DFT results

Task: estimate the PET-OMat-S (machine-learned potential) result for a niobium atom occupying a tantalum lattice site (NbTa) in orthorhombic TaPt2Ni (Pmmn, No. 59) (on 1 of 8 sublattice sites).
Answer: substitution energy 0.28 eV

Q: What does PET-OMat-S (machine-learned potential) give for rhombohedral CaLa2P (R-3m, No. 166)?
A: The softest optical mode frequency at q = 0 (negative if unstable) is 51.64 cm-1.